{"formula": "otherwise hydrogen-covered silicon (111) surface", "case": "reaction Cl* + H* → HCl(g) (recombinative desorption) at two neighbouring top atoms (Ge-Cl and Ge-H), 1.15 nm² cell", "xc": "r²SCAN+rVV10", "remark": "the saddle may be that of another motion", "TS distance between the Cl and H atoms that become bonded [Å]": 1.29, "TS bond length of the Ge–H bond that is cleaved [Å]": 4.62, "TS bond length of the Ge–Cl bond that is cleaved [Å]": 2.81, "minimum possible magnitude of the imaginary frequency at the saddle point [1/cm]": 175}
{"formula": "otherwise hydrogen-covered silicon (001)-(2×1) surface", "case": "reaction Cl* + H* → HCl(g) (recombinative desorption) at neighbouring atoms of two dimers in one row (Si-Cl and C-H), 2.36 nm² cell", "xc": "r²SCAN+rVV10", "remark": "other bonds change too; the saddle may be that of another motion; the surface rearranged as it relaxed", "TS distance between the Cl and H atoms that become bonded [Å]": 1.28, "TS bond length of the C–H bond that is cleaved [Å]": 3.07, "TS bond length of the Si–Cl bond that is cleaved [Å]": 4.10, "minimum possible magnitude of the imaginary frequency at the saddle point [1/cm]": 128}
{"formula": "otherwise H-covered Si(110)", "case": "reaction SiCl3* + H* → SiCl2* + HCl(g) (elimination from an adsorbed fragment; the group's Cl leaves with the other site's H, and its Si atom bonds to that site) at two bonded surface atoms (Si-SiCl3 and Si-H), 1.25 nm² cell", "xc": "r²SCAN+rVV10", "saddle-point distance R(Cl···H) of the bond formed in the reaction [Å]": 1.75, "Si-Si distance at the transition state (a bond that the reaction forms) [Å]": 2.55, "TS bond length of the scissile Si-Cl bond [Å]": 2.78, "TS bond length of the scissile Si-H bond [Å]": 1.78, "lower limit on ν_i of the TS imaginary mode [1/cm]": 648}
{"formula": "otherwise H-covered Ge(001)-2×1, strained by −1.5% in its plane", "case": "reaction Cl* + H* → HCl(g) (recombinative desorption) with one atom from each of two neighbouring top atoms that aren't dimerised (GeH-Cl and GeH-H), 2.48 nm² cell", "xc": "r²SCAN+rVV10", "TS distance between the Cl and H atoms that become bonded [Å]": 1.46, "TS bond length of the Ge–H bond that is cleaved [Å]": 1.94, "TS bond length of the Ge–Cl bond that is cleaved [Å]": 2.84, "minimum possible magnitude of the imaginary frequency at the saddle point [1/cm]": 431}